DFT results

V₂Si₂O₇ (P1̄) | HSE06, on the structure from r²SCAN+U | electronic permittivity 3.54
Ga₃BN₄ (Cm) | DFT-r2SCAN | electronic permittivity 5.39 | lowest optical vibration at Γ -175 cm⁻¹ | highest vibration at Γ, with the longitudinal shift 954 cm⁻¹
Ag₂HgSiTe₂Se₂ (C2) | r²SCANh | electronic permittivity 8.37 | lowest optical vibration at Γ -13 cm⁻¹ | highest vibration at Γ, with the longitudinal shift 408 cm⁻¹
Ba3La4O9 (R3) | DFT-HSE06 | electronic permittivity 3.72 | lowest optical vibration at Γ 42 cm⁻¹ | highest vibration at Γ, with the longitudinal shift 601 cm⁻¹
AlTaO₄ (Pbcn) | r²SCANh | electronic permittivity 4.29 | lowest optical vibration at Γ 91 cm⁻¹ | highest vibration at Γ, with the longitudinal shift 883 cm⁻¹
Cd₃Se₂S (Cc) | DFT-r2SCAN | electronic permittivity 6.20 | lowest optical vibration at Γ 36 cm⁻¹ | highest vibration at Γ, with the longitudinal shift 282 cm⁻¹ | mean frequency of the polar vibrations 178 cm⁻¹
LaZrSbO6 (P312) | PBE0 | electronic permittivity 3.65 | lowest optical vibration at Γ 103 cm⁻¹ | highest vibration at Γ, with the longitudinal shift 706 cm⁻¹
Rb₂TeS₄ (C2/m) | r²SCANh | electronic permittivity 5.24 | lowest optical vibration at Γ 44 cm⁻¹ | highest vibration at Γ, with the longitudinal shift 495 cm⁻¹
BaCa₃Ti₄O₁₂ (I4mm) | r²SCANh | electronic permittivity 4.57 | lowest optical vibration at Γ -66 cm⁻¹ | highest vibration at Γ, with the longitudinal shift 843 cm⁻¹
tetragonal Y₂Ge₂O₇ | DFT-r2SCAN | electronic permittivity 3.49 | lowest optical vibration at Γ 65 cm⁻¹ | highest vibration at Γ, with the longitudinal shift 896 cm⁻¹
Zn₃Ta₂O₈ (C2/c) | r²SCAN0 | electronic permittivity 3.67 | lowest optical vibration at Γ 72 cm⁻¹ | highest vibration at Γ, with the longitudinal shift 858 cm⁻¹
Zn₅SeS₄ (I4̄m2) | r²SCANh | electronic permittivity 5.34 | lowest optical vibration at Γ 63 cm⁻¹ | highest vibration at Γ, with the longitudinal shift 340 cm⁻¹